First-principles data

An Al_Si center (next to 3 Co and 1 Ni) in CoNiSi₃Ta (space group R3m) (1 in 12) was studied in DFT-PBEsol, where its DOS within ~0.4 eV of E_F equals 0.234 states/eV per atom.

A Se_Te center in Nb₅Te (space group C2/m) (1 in 4) was studied in DFT (r2SCAN), where its DOS within ~0.4 eV of E_F equals 0.714 states/eV per atom.

Within DFT (r2SCAN), Ge substituting for Ni in Zr3NiO (space group Cmcm) (1 in 6) is found to have a DOS within ~0.4 eV of E_F of 0.671 states/eV per atom.

A Se_P center in AsMoP (space group C2/m) (1 in 12) was studied in DFT-PBEsol, where its DOS within ~0.4 eV of E_F equals 0.331 states/eV per atom.